Within PBEsol on r²SCAN+rVV10 geometries, a (110) superlattice of rock-salt MgO and ZnO (2 and 1 cation planes in turn, stress-free, space group Immm, pseudocubic axes a ≤ b) (remark: not checked against measurements) is found to have an average Born effective charge of Mg along the a axis of 2.04 e, a mean Mg BEC along b of 2.04 e, an average Born effective charge of Mg along the c axis of 1.99 e, an average Born effective charge of Zn along the a axis of 2.21 e, a mean Zn BEC along b of 2.21 e and an average Born effective charge of Zn along the c axis of 2.35 e.